## P-on-Si substitution with 4 Ti and 1 Si neighbours in the film of the a-Ti0.50Si0.50-on-Si contact (site 1, sample 1)
DFT (r2SCAN) results
dopant-induced volume change: -1.77 Å3
energy left over after taking out the dopant atom: 0.00039 eV
absolute residual volume change after dopant removal: 0.013 Å3

## loss of SiO from H3Si–OSiF
MP2 (Psi4, basis: cc-pwCVTZ, core: correlated) results
E_act: 1.799 eV

## substitutional selenium impurity at the amorphous-Ti0.50Si0.50-on-Si contact (sample 13, atomic plane 1, Si site 2, first shell of 2 Ti and 3 Si)
r²SCAN (VASP, unrelaxed, k points: 4) results
energy of segregation from the bulk: -1.53 eV
electron injection barrier shift: -0.206 eV

## O-doped Ru (11-24) GB (interstitial site 2)
DFT (r2SCAN) results
segregation energy per defect: -1.41 eV
grain boundary expansion: 0.529 Å